Within ωB97M-V/C-PCM//B3LYP-D4, the aqueous cleavage of the In-O bond of [In(OH)3-OSi(OH)3]⁻ (a cluster model of a silicate of In) by HF with H3O⁺ (3 further explicit waters, etchant at 1 mol/L, its parts already together, a path on which the metal first binds the new group) (remark: this method missed its lab check; the metal has fewer neighbors than in many solids, so may react far more easily than its film; the metal may hold too few waters; ωB97M-V's barriers on metals are below measured ones; forms with a further bridge, which can be much lower, were left out) is found to have a largest free energy barrier at 25 °C measured from the reactants or any preceding minimum of 41.1 kJ/mol and a log10 k (Eyring, per bond, k in s⁻¹, 25 °C, 1 M preassociated etchant) of 5.6.

Within LC-ωPBE-D3(BJ)/SMD//B3LYP-D4, the aqueous cleavage of the Ga-P bond of Ga(OH)2(H2O)-PH2 (a cluster model of GaP) by HBr (3 further explicit waters, etchant at 1 mol/L, its parts already together, a path on which the metal first binds the new group) (remark: this method missed its lab check; in ωB97M-V/SMD it lies below a neighboring minimum, so is no barrier from that side; includes the metal's uptake of water; the metal may hold too few waters) is found to have a free energy at 25 °C of the third activated complex (cleavage of the Ga-P bond) with the separated reactants taken as zero of -31.6 kJ/mol.

Dicarbonyl(cyclopentadienyl)cobalt adsorbed on a full inhibitor layer of bis(dimethylamino)dimethylsilane (bound by SiMe2(NMe2)2 → SiC6H17N2* + ½ H2; 1.9 per nm²), less one molecule per cell, on bare Ru(0001) (1.57 nm² cell) was studied in r2SCAN+rVV10, where its closest C···Ru contact, C of the molecule to Ru of the surface equals 2.07 Å, its vertical distance of the precursor's Co above the undisturbed layer's highest heavy atom equals -2.4 Å and its net QTAIM (Bader) charge of the adsorbed species equals -1.32 e.

Within r2SCAN+rVV10 + harmonic transition-state theory on rescaled r2SCAN geometries and vibrations, Cl interstitial migration in nickel monoaluminide (#221) (remark: not checked against measurements; the small cell strains the interstitial, raising its energy; the small cell strains the saddle, raising its energy; most of the impurity would be trapped at vacancies, so a measured diffusivity would be lower) is found to have a log10 of the diffusion coefficient in m²/s at 100 °C of -10.7, a log10 of the diffusion coefficient in m²/s at 400 °C of -9.0, a log10 of the diffusion coefficient in m²/s at 800 °C of -8.3, an Arrhenius activation energy Ea of diffusion at 400 °C of 0.28 eV and a common logarithm of the diffusion frequency factor D₀ in m²/s at 400 °C of -7.0.

Within ωB97M-V/SMD//B3LYP-D4 with 12 explicit outer waters, the reaction [Al(HSO4)(H2O)5]²⁺ ⇌ [Al(SO4)(H2O)5]⁺ + H⁺ in aqueous solution (ligand, in any protonation state: sulfate) (remark: this method missed its lab check; the method's mean absolute error on like measurements is 1.6 log units; a species often fell apart among outer waters) is found to have a pKa value at 25 °C of -3.4 and a standard Gibbs free energy change for the reaction at 25 °C of -19.2 kJ/mol.

gaseous InCl(PH3) (name: chloro(phosphine)indium) was studied in ωB97M-V//ωB97X-D3(BJ), where its ground state multiplicity M equals 1.

Within DFT (r2SCAN), polar orthorhombic (Pca21) ZrO2 with Sr on 6.25% of the cation sites and compensating vacancies on 3.12% of the O sites (stress-free, one quasi-random Zr30Sr2O62 cell, single domain, axis 1 the long one and 3 along the polarization as counted from fluorite) (remark: not checked against measurements) is found to have an elastic tensor component C44 of 80 GPa, an elastic tensor component C55 of 66 GPa and an elastic tensor component C66 of 93 GPa.

Within rev-vdW-DF2 on r2SCAN+rVV10 geometries, one NH3 molecule in Si4O5N2 (amorphous) (remark: not checked against measurements; a learned potential made the glass) is found to have a solution energy at the most stable site (relative to the free gas, negative if bound, median of 5 cells) of -1.06 eV.

Rh on Mo's site in alpha-MoSi2 (I4/mmm) was studied in DFT (r2SCAN) (remark: not checked against measurements), where its relaxation volume equals -0.6 Å3, its formation energy sensitivity to equibiaxial tensile strain in the (001) plane, ∂E_form/∂ε equals -34 meV/% and its strain derivative of the defect formation energy under uniaxial tension along [100] equals -13 meV/%.

Within PBE0-D3(BJ)/SMD//B3LYP-D4 with 12 explicit outer waters, the acid dissociation [Zn(OH)2(H2O)3] ⇌ [Zn(OH)3(H2O)]⁻ + H2O + H⁺ in aqueous solution (remark: the same calculation in ωB97M-V/SMD missed its lab check; the method's mean absolute error on like measurements is 2.2 log units) is found to have a pKa value at 25 °C of 7.1.

one Pd atom on an ideal, vacancy-free GaS ML membrane (freestanding) (at the site with the largest binding energy) was studied in r2SCAN+rVV10, where its out-of-plane distance from the center plane of the sheet equals 0.00 Å, its electrons lost by Pd according to Bader charge analysis equals -0.44 e, its Hirshfeld spin moment of Pd equals 0.00 Bohr magnetons, its net spin moment equals 0 Bohr magnetons, its minimum Pd–S separation equals 2.48 Å and its minimum Pd–Ga separation equals 2.51 Å.

Mo_Nb in Nb(110) (site depth 2.2 Å) was studied in RPBE on rescaled rev-vdW-DF2 geometries (remark: the same calculation in rev-vdW-DF2 missed its lab check on pure metals), where its formation energy of substitutional Mo on the Nb site (referenced to the elemental solids) equals -0.19 eV and its segregation energy E_seg with respect to the same type of site at a depth of 4.6 Å (negative if this site is favoured) equals 0.07 eV.

Within harmonic transition-state theory on rev-vdW-DF2, *MoCl2 → *MoCl + *Cl on Mo(110) predosed with iodine to 6.2 atoms nm⁻² (simulation cell of 1.12 nm² in the surface plane) (remark: this method missed its lab check on clean surfaces' barriers) is found to have a log10 kf(200 °C) in s⁻¹ of 7.8, a log10 kf(300 °C) in s⁻¹ of 8.6, a log10 kf(400 °C) in s⁻¹ of 9.2 and a log10 of the backward rate constant in site⁻¹ s⁻¹ at 300 °C and unit coverages of 4.1.

a single W adatom on the W_0.75Bi_0.25 surface alloy on W(110) (alloyed in the top layer only) was studied in RPBE (remark: the same calculation in r2SCAN+rVV10 missed its lab check on metal adatoms; the adatom is metastable, as it's lower once it enters or rearranges the surface; the added element's arrangement is assumed), where its energy of adsorption from the free atom (negative for stable adsorption) equals -5.253 eV.

the gas-phase ion-pair formation e⁻ + AlH3(OMe2) → AlH3⁻ + Me2O⁺ + e⁻ was studied in PBE0-D3(BJ)//ωB97X-D3(BJ) (remark: not checked against measurements), where its thermochemical threshold at 0 K equals 10.04 eV.

Within LAK on r2SCAN geometries, an In atom (bonded to 4 O and 1 H; to 5 O without the defect; 1.76 Å from the defect) at an O vacancy holding one H (charge -1; as H on metal; the missing O was bonded to 2 In and 1 Ga; nearest metals Ga at 1.8 Å, In at 1.8 Å, In at 2.0 Å, Ga at 3.2 Å and Ga at 3.2 Å) in amorphous mixed oxide of indium, gallium and zinc in the atomic proportions 1:3:2 (remark: such values missed their lab check, which had only other elements; a learned potential made the glass; it may ionize in a larger cell; metals trap two of the electrons, and in HSE06 such forms are almost never as stable as charge +1) is found to have a ¹¹⁵In quadrupolar coupling constant C_Q of 238 MHz.

Within PW6B95-D3(BJ)//ωB97X-D3(BJ), the gas-phase abstraction Ir(MeCp)(cod) + OH → Ir(cyclo[C(CH2)CHCHCHCH])(cod) + H2O (cod: 1,5-cyclooctadiene) (remark: the same calculation in ωB97M-V missed its lab check on activation energies) is found to have an enthalpy of activation at 298 K (doublet pathway, from separated reactants) of -27.1 kJ/mol.

A surface Hf atom (bonded to 6 O, and to Cl of the adsorbate; 1.5 Å below the adsorbate-free surface's top heavy atom; one of 2 alike) beside reacted Si(nPr)Cl3 (split into C3H7Cl2Si (on Hf and O) and Cl (on Hf)) on monoclinic HfO2(-111) hydroxylated to 2.3 bridged and 2.3 terminal OH groups/nm² (at a coverage of 0.76/nm²) was studied in r2SCAN+rVV10 (remark: other products may be lower), where its distance from Hf to its nearest bonded O neighbour equals 1.99 Å, its d_max(Hf–O) equals 2.43 Å and its r(Hf_surf–Cl_ads) equals 2.48 Å.

Within TASK, interstitial-type O defect near the boundary of non-crystalline Al2O3 on non-crystalline InGa3Zn2O8 (2.9 Å deep in the amorphous Al2O3 measured from interface #2, number of Al bonds 4 for charge +2 e and 3 for charge -2 e) (remark: one site in one model; a metastable level in HSE06; the glass itself may hold the carrier; the same calculation in HSE06 missed its lab check) is found to have a defect level (0/-1) above EV of a-InGa3Zn2O8 of 0.88 eV.

Within ωB97M-V//ωB97X-D3(BJ), gaseous GeCl(OMe) (name: chloro(methoxo)germanium) is found to have a ground state multiplicity M of 1.

a dangling bond of N3≡Ga• type near the SiO2 interface with both polar faces of GaN (0.7 Å into the GaN from interface 1, the Ga face, (0001), of GaN against SiO2, total charge 0, reaction: among the atoms of Ga• + HF, a step that breaks N-Ga, Ga-F and O-H and forms Ga-H, Ga-F and Ga-O) was studied in LC-ωPBE (remark: one path at one site in one model; a more direct path may be much lower; more than one step, with one saddle converged; not checked against measurements), where its Ea (forward) equals 1.97 eV and its activation energy of the reverse reaction equals 0.68 eV.

Within harmonic transition-state theory on rev-vdW-DF2, the reaction RhO(Cp)* → Rh(Cp)* + O* on Rh(211) (remark: this method missed its lab check on barriers; the barrier may be far too high, as the path may not begin at the reactant's lowest pose) is found to have a log10 of the backward rate constant in site⁻¹ s⁻¹ at 300 °C and unit coverages of 7.8.

An O atom (neighbours Ga at 1.93 Å (which has 4 O), In at 2.16 Å (5 O), In at 2.17 Å (6 O), In at 2.34 Å (6 O); 2.5 Å from the defect) at an O vacancy (charge 0; the missing O was bonded to 3 In and 1 Ga; nearest metals In at 1.8 Å, In at 2.0 Å, In at 2.2 Å, Ga at 2.4 Å and Ga at 3.3 Å) in a-InGaZnO4 was studied in r2SCAN with half a core hole (remark: such values missed their lab check; a learned potential made the glass), where its E_onset(with defect) − E_onset(without defect) for the same atom's O K-edge absorption equals -0.59 eV and its O K-edge XAS centroid shift vs. the same atom in the defect-free structure equals -0.27 eV.

Within ωB97M-V//r2SCAN+rVV10, the reaction BH3(g) → BH2* + H* (dissociative adsorption) at the two atoms of one dimer (bare Ge and bare Ge) on H-terminated Si(001)-(2×1) except at the reaction site (2.36 nm² slab cell) (remark: not checked against measurements) is found to have an adsorption energy before reaction (negative if bound) of -1.54 eV and an energy of reaction, from isolated reactants to product of -1.72 eV.